Compound & System & Theory & Remark & Closest approach of the molecule's H to any inhibitor S atom [Å] & Height of the precursor's Ru relative to the undisturbed layer's topmost non-H atom [Å] & Q$_{Bader}$(adsorbate) [e] \\
\hline
bare Cu(111) surface & bis(ethylcyclopentadienyl)ruthenium adsorbed on a full inhibitor layer of 1,2-ethanedithiol (bound by ethanedithiol → C2H5S2* + ½ H2; 6.1 per nm²), less one molecule per cell,, 1.48 nm² cell & r2SCAN+rVV10 & the reference layer relaxed to a lower form & 2.81 & 2.1 & -0.01 \\